Simulation summary

Calculations on Sb on Si's site next to Te on Si's site in diamond cubic Si in Fd-3m (net spin 0 μB at charge +1 and 1 μB at charge 0) with HISS (remark: it has rearranged away from the named sites; depends on the cell's size) yield a mass-weighted displacement ΔQ between charge states +1 and 0 of 0.76 amu^½ Å and a maximum atomic displacement between charge states +1 and 0 of 0.05 Å.
With r2SCAN, we obtain for an O atom (bonded to 2 In and 1 Ga; to 1 In and 2 Ga without the defect; 2.79 Å from the defect) at interstitial H (charge +1; as a hydroxyl; nearest metals In at 2.6 Å, In at 2.7 Å, In at 2.7 Å, Ga at 2.8 Å and In at 3.0 Å) in non-crystalline In–Ga–Zn oxide with [In]:[Ga]:[Zn] = 3:2:1 (remark: such values missed their lab check; a learned potential made the glass) an oxygen-17 quadrupolar coupling C_Q of 4.86 MHz and an EFG tensor asymmetry of 0.14.
Calculations on an O atom (bonded to 3 In and 1 Ga; 3.12 Å from the defect) at interstitial H (charge +1; as a hydroxyl; nearest metals In at 2.5 Å, In at 2.6 Å, Ga at 2.6 Å, In at 3.0 Å and In at 3.3 Å) in a-InGaO (In:Ga = 2:1) with r2SCAN (remark: not checked against measurements; a learned potential made the glass; without the cell's charged background, about 0.2 eV higher per unit of positive charge; with the core hole its sign may differ) yield an initial-state O 1s binding energy relative to the average for oxygen in the defect-free film of 0.48 eV and an initial-state O 1s core-level binding energy shift relative to the same atom in the defect-free structure of 0.00 eV.
With rev-vdW-DF2, we obtain for F occupying an interstitial site under the (110) surface of CsCl-structure RuSi with mixed Ru/Si termination (1.4 F atoms/nm², most stable site 2.15 to 4.3 Å deep) a z(F) − z(top atoms of clean surface) of -2.47 Å, a d_min(F–Si) of 1.64 Å and a q_Bader(F) of -0.92 e.
With PBEsol ΔSCF on r2SCAN+rVV10 geometries, we obtain for an O atom (in Cl3OW; bonded to W, and to Mo of the surface) of reacted WOCl4 (split into Cl3OW (on Mo) and Cl (on Mo)) on clean Mo(110) surface (coverage 0.89 per nm²) (remark: its lab check passed, but had no case like this; other products may be lower) an O 1s binding energy (referenced to the Fermi level, calibrated to one measured line) of 530.42 eV.
With r2SCAN on r2SCAN+rVV10 geometries, we obtain for a surface O atom (bonded to H and 2 Al, and to In of the adsorbate; donating an H bond to O; level with the adsorbate-free surface's top heavy atom) beside intact adsorbed In(NMe2)3 on hydroxyl-terminated α-Al2O3(0001) at a bridging OH coverage of 15.3 nm⁻² (coverage 0.73 per nm²) a Q_Bader of O (ground state) of -1.46 e and a Bader charge of O with the core hole (hole charge included) of -1.12 e.
With optB88-vdW//rev-vdW-DF2, we obtain for the conversion of adsorbed 1,3-cyclohexadiene into cyclo[CH2CHCHCHCHCH]* and H* on Ru(0001) precovered with 2.0 CH2CHCHCH2/nm² (1.02 nm² cell, chd: 1,3-cyclohexadiene) (remark: the same calculation in rev-vdW-DF2 missed its lab check on clean surfaces' barriers; the barrier may be too high, as the path starts above the reactants' lowest state; any barrier to entering the layer is left out) an apparent activation energy relative to the gas-phase reactant of -1.53 eV.
Calculations on the etch step (*NH)2(*O)Si(OH) + H2O(g) + H2O(g) → (*NH)2Si(OH)2 + *OH + H2O(g) (H2O breaking the Si-O back bond, with a second H2O as the proton's relay) on amorphous Si2N2O terminated with 1.7 NH2, 3.4 OH and 3.4 NH groups per nm² (at the Si that starts bonded to O at 1.62, O at 1.66, N at 1.70 and N at 1.73 Å, whose 1.66 Å bond breaks, 1.18 nm² cell) with HSE06-D3(BJ)//r2SCAN+rVV10 (remark: one patch of a glass that a learned potential made; one site of one small amorphous model; the surface is metastable, as it has a lower form) yield a calculated E_g of the thin slab before reaction, surface states included of 5.19 eV, a slab HOMO energy vs. vacuum before the reaction step of -6.25 eV, a lowest unoccupied level of the slab relative to the vacuum level before reaction of -1.06 eV and a calculated energy gap E_g of the thin slab with its surface states at the transition state of 4.80 eV.
With r2SCAN, we obtain for an O atom (bonded to 2 In and 1 Ga; 3.19 Å from the defect) at interstitial H (charge -1; as H on metal; nearest metals Ga at 1.6 Å, Ga at 2.1 Å, In at 2.9 Å, Ga at 3.0 Å and Ga at 3.0 Å) in a-InGaO (In:Ga = 1:5) (remark: not checked against measurements; a learned potential made the glass; usually not the lowest form at this charge; without the cell's charged background, about 0.2 eV higher per unit of positive charge; with the core hole its sign may differ) an initial-state O 1s binding energy relative to the average for oxygen in the defect-free film of -0.50 eV and an initial-state O 1s core-level binding energy shift relative to the same atom in the defect-free structure of 0.03 eV.
With rev-vdW-DF2, we obtain for the band of the bend of OH bonded to Si (mixed with the Si-O stretch of OH bonded to Si; motion of the slab's own bonds; the higher in wavenumber of 2 such; 2 modes per cell) at the reacting site before the step O-SiMe3* + AlMe3 → O-AlMe2* + SiMe4 (earlier: SiMe3(NMe2) binds at O-H and loses NMe2 as HNMe2) on α-cristobalite SiO2(101) slab bearing 4.9 single silanols (≡Si-OH) per square nanometer of surface (1.6 nm² cell) (remark: such values missed their lab check in r2SCAN+rVV10) an intensity-weighted band centre (harmonic) of 965 1/cm.
Calculations on the post-reaction complex of the ligand exchange WH3(O)Cl + AlH3 → WH4(O) + AlH2Cl in the gas phase (singlet) with PW6B95-D3(BJ)//ωB97X-D3(BJ) (remark: not checked against measurements) yield an enthalpy at 298 K with respect to the infinitely separated reactants of -158.0 kJ/mol.
With HSE06 ΔSCF on r2SCAN+rVV10 geometries, we obtain for a surface Si atom (bonded to 3 Si and Ge, and to Ru of the adsorbate; 1.7 Å below the adsorbate-free surface's top heavy atom) beside intact adsorbed Ru(EtCp)2 on buckled-dimer Si0.5Ge0.5(100)p(2×2) surface without adsorbates (coverage 0.82 per nm²) (remark: its lab check passed, but had no case like this; one random arrangement of the alloy; partly dissociated, with a bond stretched by over 18%) a Si 2p3/2 BE (vs. E_vac of the adsorbate-free surface, one-point calibration to experiment) of 104.35 eV and a XPS chemical shift of Si 2p3/2 from the substrate component of 0.12 eV.